SevenNet-0 (machine-learned potential) gives the (0001) surface plane of cobalt titanate in R-3, #148 (film 14.0 angstroms in thickness) a surface energy γ of 0.6 J/m2.